Simulation summary

r2SCAN+rVV10//rev-vdW-DF2 predicts that scission of SiH3CH3* into CH3* and SiH3* on Si-terminated MoSi2 (112) in its tetragonal form, precovered with 4.0 PF3 per nm² (cell cross-section 1.24 nm^2) (remark: the same calculation in rev-vdW-DF2 missed its lab check on clean surfaces' barriers; the layer has a lower arrangement that the search missed; counts from the reactant's rearranged layer; the top may be too high, as its layer is in a higher form than the reactant's; the search may have missed a lower arrangement of the layer; the clean surface was searched harder than the layer; only an estimate, as no saddle converged; it binds differently on the clean surface) has a ΔETS relative to the clean surface (gas-phase reference for both) of 0.88 eV.
harmonic transition-state theory on r2SCAN+rVV10//rev-vdW-DF2 predicts that the reaction TiCl4* + Al* → TiCl3* + AlCl* on Al-terminated γ-TiAl(110) precovered with 17.5 Al per nm² (cell cross-section 1.37 nm^2) (remark: the same calculation in rev-vdW-DF2 missed its lab check on clean surfaces' barriers; the energy of spin polarization is rev-vdW-DF2's; the barrier may be too low, as DFT didn't follow the whole path; DFT didn't follow the whole path; the slab's lower magnetic state isn't used; may be too fast, as any rise to the separated fragments isn't counted) has a log₁₀(k1/s⁻¹), forward step, per site with θ = 1 for each adsorbed reactant, T = 200 °C of 9.0, a log₁₀(k1/s⁻¹), forward step, per site with θ = 1 for each adsorbed reactant, T = 300 °C of 9.7 and a log₁₀(k1/s⁻¹), forward step, per site with θ = 1 for each adsorbed reactant, T = 400 °C of 10.3.
DLPNO-CCSD(T)/CBS//B3LYP-D4 plus ωB97M-V/SMD solvation gives the aqueous-solution reaction H3PO4 + Y(OH)2(OHf(OH)3)(H2O) ⇌ P(O)(OH)2(OHf(OH)3) + Y(OH)3(H2O), read left to right (undissociated solutes at 1 mol L⁻¹ in pure water, no explicit solvent molecules) (remark: checked against only a few measurements) a Gibbs free energy of reaction at 25 °C of -8.5 kJ/mol.
r2SCAN molecular dynamics gives the recoil ejection of H2O from the surface of HF-modified a-InGaZnO4 (7.7 HF per nm² added to the bare surface) (single trajectory, recoil energy 1.765 eV, whole H2O group kicked along the outward surface normal, 1 O–Zn bond to the surface, group's O atom 0.65 Å below the topmost atom, 1.16 nm² cell, 0 K) (remark: may be off, as the trajectory didn't conserve energy well; a learned potential made the glass) a vertical displacement of H2O at 133.3 fs of 3.51 Å and a vertical displacement of H2O at 158.8 fs of 4.00 Å.